First-principles data

We ran r2SCAN on r2SCAN+rVV10 geometries on a C atom (in C6H14N; bonded to 3 H and C; one of 4 alike) of the adsorbed product of the step SiH3(NiPr2) → SiH3* + NiPr2* on clean Co(0001) (coverage 1.19 per nm²) (remark: the product may have lower forms) and found that its ground-state q_Bader(C) is 0.00 e, its atoms-in-molecules (AIM) charge on C with the core vacancy present and its charge counted is -1.08 e, its adsorbate Bader electron gain in the core-hole state (overstates charge transfer) is 0.58 and its max–min spread in initial-state C 1s chemical shifts among like atoms is 0.13 eV.
When a C atom (bonded to N and 2 C, and to La of the surface) of intact adsorbed aniline on bare (0001)-oriented slab of hexagonal La2O3 (coverage 0.83 per nm²) is calculated with r2SCAN on r2SCAN+rVV10 geometries, the ground-state q_Bader(C) is 0.37 e.
We ran r2SCAN on r2SCAN+rVV10 geometries on a C atom (in C6H18HfN3; bonded to 3 H and N; one of 6 alike) of the adsorbed product of the step O-H* + Hf(NMe2)4 → O-Hf(NMe2)3* + HNMe2 on hydroxylated monoclinic ZrO2(001), with 7.5 bridging OH per nm² (coverage 0.93 per nm²) (remark: the product may have lower forms) and found that its ground-state q_Bader(C) is 0.46 e, its atoms-in-molecules (AIM) charge on C with the core vacancy present and its charge counted is -0.74 e, its adsorbate Bader electron gain in the core-hole state (overstates charge transfer) is 0.16 and its max–min spread in initial-state C 1s chemical shifts among like atoms is 0.51 eV.
We ran r2SCAN on r2SCAN+rVV10 geometries on a C atom (in C2H5Zn; bonded to 3 H and C) of reacted ZnEt2 (split into C2H5Zn (on F) and C2H5 (on Al)) on AlN(0001), with three F for every four top Al atoms (coverage 1.00 per nm²) (remark: the slab has an unscreened polarization field; other products may be lower) and found that its ground-state q_Bader(C) is 0.03 e, its atoms-in-molecules (AIM) charge on C with the core vacancy present and its charge counted is -1.08 e and its adsorbate Bader electron gain in the core-hole state (overstates charge transfer) is 0.11.
We ran r2SCAN on r2SCAN+rVV10 geometries on a C atom (bonded to 3 H and C; one of 4 alike) of intact adsorbed Hf(NEtMe)4 on clean Al(111) (coverage 0.69 per nm²) (remark: the hole is probably overscreened in this small cell; a charge-transfer final state, so the main line may lie higher) and found that its atoms-in-molecules (AIM) charge on C with the core vacancy present and its charge counted is -1.10 e and its adsorbate Bader electron gain in the core-hole state (overstates charge transfer) is 0.50.
When a C atom (in C6H15InN; bonded to 2 H, C and In) of the adsorbed product of the step O-H* + InMe2(dmp) → O-InMe(dmp)* + CH4 (dmp = 3-dimethylaminopropyl) on hydroxylated wurtzite ZnO(0001), with 5.6 bridging OH per nm² (coverage 0.92 per nm²) is calculated with r2SCAN on r2SCAN+rVV10 geometries (remark: the slab has an unscreened polarization field; the product may have lower forms), the ground-state q_Bader(C) is -0.36 e, the atoms-in-molecules (AIM) charge on C with the core vacancy present and its charge counted is -1.13 e and the adsorbate Bader electron gain in the core-hole state (overstates charge transfer) is 0.17.
When a C atom (bonded to 3 H and Al; C-Al 1.98 Å) of intact adsorbed AlMe3 on bare monoclinic HfO2(001) (coverage 0.95 per nm²) is calculated with r2SCAN on r2SCAN+rVV10 geometries (remark: the surface is metastable, as it has a lower form; at best metastable, as a reacted form is lower), the ground-state q_Bader(C) is -0.67 e, the atoms-in-molecules (AIM) charge on C with the core vacancy present and its charge counted is -1.36 e and the adsorbate Bader electron gain in the core-hole state (overstates charge transfer) is 0.12.
When a C atom (in C2H4O; bonded to H, O and C, and to C of the surface) of reacted MeCHO (turned into C3H7O (with CH3 from the slab, on Si)) on amorphous SiO2 with surface densities of 2.1 OSi(CH3)3 and 2.1 OH per nm² (coverage 0.69 per nm²) is calculated with r2SCAN on r2SCAN+rVV10 geometries (remark: one small patch, and a learned potential made the glass; the surface is metastable, as it has a lower form; other products may be lower), the ground-state q_Bader(C) is 0.53 e, the atoms-in-molecules (AIM) charge on C with the core vacancy present and its charge counted is -0.56 e and the adsorbate Bader electron gain in the core-hole state (overstates charge transfer) is 0.62.
We ran r2SCAN on r2SCAN+rVV10 geometries on a C atom (in C3H7AlO; bonded to 3 H and C; 0.7 Å above the adsorbate-free surface's top heavy atom) of the adsorbed product of the step O-H* + O-AlMe(OiPr)* → (O)2Al(OiPr)* + CH4 (earlier: AlMe2(OiPr) monomer binds at O-H and loses Me as CH4) on amorphous Ta2O5 surface with OH at an areal density of 4.7 nm⁻² (coverage 0.79 per nm²) (remark: one small patch, and a learned potential made the glass; the surface is metastable, as it has a lower form; the product may have lower forms) and found that its ground-state q_Bader(C) is 0.01 e, its atoms-in-molecules (AIM) charge on C with the core vacancy present and its charge counted is -1.09 e and its adsorbate Bader electron gain in the core-hole state (overstates charge transfer) is 0.07.
We ran r2SCAN on r2SCAN+rVV10 geometries on a C atom (bonded to 2 H and C, and to 2 W of the surface) of intact adsorbed C2H4 on clean W(110) (coverage 0.88 per nm²) and found that its ground-state q_Bader(C) is -0.46 e, its atoms-in-molecules (AIM) charge on C with the core vacancy present and its charge counted is -1.21 e and its adsorbate Bader electron gain in the core-hole state (overstates charge transfer) is 0.70.
When the Pt_i defect in 4H-carborundum (P6_3mc) (4H polytype, charge 0, atom: C with 3 Si at 1.78 to 1.90 Å and 1 Pt at 2.00 Å, 2.0 Å from the defect) is calculated with DFT (r2SCAN), the C Bader charge q (ground state) is -2.24 e and the Bader charge difference Δq of C (defective minus pristine crystal) is 0.49 e.
When a C atom (in C10H10Ni; bonded to H, 2 C and Ni; one of 8 alike) of reacted NiCp2 (inserted into a surface Si-Si bond) on dimerized Si(100) (2×1) fully covered by OH/H pairs, one per dimer, with the OH groups in line along one side of the row (coverage 0.85 per nm²) is calculated with r2SCAN on r2SCAN+rVV10 geometries (remark: the surface is metastable, as it has a lower form; other products may be lower), the ground-state q_Bader(C) is -0.06 e, the atoms-in-molecules (AIM) charge on C with the core vacancy present and its charge counted is -1.24 e, the adsorbate Bader electron gain in the core-hole state (overstates charge transfer) is 0.21 and the max–min spread in initial-state C 1s chemical shifts among like atoms is 0.53 eV.
We ran DFT (r2SCAN) on an additional C atom in a-Ti42C17N41 (in one cell, at the most stable site, with nearby atoms C 1.41, C 1.45, Ti 2.05, Ti 2.57 Å away) (remark: a most stable site has a host atom moved to another place, and a lower one may have been missed; a learned potential made the glass) and found that its net Bader charge of the carbon atom is -0.63 e, its approximate partial volume of C is 4.8 Å^3 and its max. host atom displacement (C moves most) is 1.63 Å.
We ran r2SCAN on r2SCAN+rVV10 geometries on a C atom (bonded to 3 H and Pt; C-Pt 2.06 Å; one of 2 alike) of intact adsorbed Pt(MeCp)Me3 on bare (110) face of GaAs (coverage 0.74 per nm²) (remark: partly dissociated, with a bond stretched by over 18%) and found that its ground-state q_Bader(C) is -0.07 e and its max–min spread in initial-state C 1s chemical shifts among like atoms is 0.33 eV.
When a C atom (in C6H18N3Ti; bonded to 3 H and N; one of 6 alike) of the adsorbed product of the step O-H* + Ti(NMe2)4 → O-Ti(NMe2)3* + HNMe2 on Ge(100)-(2×1), with one OH and one H on each dimer, and every OH on the same side of the row (coverage 0.78 per nm²) is calculated with r2SCAN on r2SCAN+rVV10 geometries (remark: the product may have lower forms), the ground-state q_Bader(C) is 0.36 e, the atoms-in-molecules (AIM) charge on C with the core vacancy present and its charge counted is -0.77 e, the adsorbate Bader electron gain in the core-hole state (overstates charge transfer) is 0.11 and the max–min spread in initial-state C 1s chemical shifts among like atoms is 0.37 eV.
We ran r2SCAN on r2SCAN+rVV10 geometries on a C atom (in C2H2; bonded to H and C, and to Ge of the surface) of reacted C2H2 (inserted into a surface Ge-Si bond) on Si0.5Ge0.5(100)-(2×1) with the dangling bond of every dimer atom saturated by one H (coverage 0.82 per nm²) (remark: one random arrangement of the alloy; other products may be lower; less sure, as electrons probably drifted into a level that the hole pulls down) and found that its atoms-in-molecules (AIM) charge on C with the core vacancy present and its charge counted is -1.29 e and its adsorbate Bader electron gain in the core-hole state (overstates charge transfer) is 0.66.
We ran r2SCAN on r2SCAN+rVV10 geometries on a C atom (in a molecule with no bond to the surface; bonded to H, O and C) of intact adsorbed benzaldehyde on Ru(0001) surface with a monolayer of hydrogen adsorbed at fcc hollow sites (coverage 0.99 per nm²) and found that its ground-state q_Bader(C) is 1.00 e.
We ran r2SCAN on r2SCAN+rVV10 geometries on a C atom (in C2H6Al; bonded to 3 H and Al) of the adsorbed product of the step AlMe3 → AlMe2* + Me* on bare Cu(110) (coverage 0.93 per nm²) (remark: the product may have lower forms) and found that its ground-state q_Bader(C) is -0.67 e, its atoms-in-molecules (AIM) charge on C with the core vacancy present and its charge counted is -1.37 e and its adsorbate Bader electron gain in the core-hole state (overstates charge transfer) is 0.61.
When a C atom (in C5HF6O2; bonded to O and 2 C; one of 2 alike) of reacted hexafluoroacetylacetone (enol) (split into C5HF6O2 (on Mg) and H (on O)) on bare (100) face of MgO (coverage 0.71 per nm²) is calculated with r2SCAN on r2SCAN+rVV10 geometries (remark: other products may be lower), the ground-state q_Bader(C) is 0.88 e.
When a C atom (bonded to O and 3 C) of intact adsorbed tBuOH on clean Rh(111) (coverage 1.01 per nm²) is calculated with r2SCAN on r2SCAN+rVV10 geometries, the ground-state q_Bader(C) is 0.44 e, the atoms-in-molecules (AIM) charge on C with the core vacancy present and its charge counted is -0.61 e and the adsorbate Bader electron gain in the core-hole state (overstates charge transfer) is 0.39.
We ran DFT (r2SCAN) on interstitial C in NbN (P-6m2) (most stable site, C takes a site of N and pushes that atom out, C next to 1 N, host N displaced off the lattice sites) and found that its C Bader charge is -0.24 e and its volume of the C atom's Bader basin is 7.4 Å^3.
We ran r2SCAN on r2SCAN+rVV10 geometries on a C atom (bonded to H, N and C, and to Pt of the surface; one of 2 alike) of intact adsorbed pyridine on bare Pt(111) (coverage 0.94 per nm²) and found that its ground-state q_Bader(C) is 0.40 e, its atoms-in-molecules (AIM) charge on C with the core vacancy present and its charge counted is -0.75 e and its adsorbate Bader electron gain in the core-hole state (overstates charge transfer) is 0.86.
We ran r2SCAN on r2SCAN+rVV10 geometries on a C atom (bonded to 3 H and C; one of 2 alike) of intact adsorbed ZnEt2 on β-Si3N4(10-10) termination carrying 4.5 NH2 + 4.5 NH per nm² (coverage 0.76 per nm²) and found that its ground-state q_Bader(C) is 0.12 e, its atoms-in-molecules (AIM) charge on C with the core vacancy present and its charge counted is -1.08 e, its adsorbate Bader electron gain in the core-hole state (overstates charge transfer) is 0.10 and its max–min spread in initial-state C 1s chemical shifts among like atoms is 0.27 eV.
We ran r2SCAN on r2SCAN+rVV10 geometries on a C atom (in C2H5Ga; bonded to 2 H, C and Ga) of reacted GaEt3 (split into C2H5Ga (on Ir) and 2 × C2H5 (on Ir)) on clean Ir(111) (coverage 0.98 per nm²) (remark: other products may be lower) and found that its ground-state q_Bader(C) is -0.36 e, its atoms-in-molecules (AIM) charge on C with the core vacancy present and its charge counted is -1.16 e and its adsorbate Bader electron gain in the core-hole state (overstates charge transfer) is 0.80.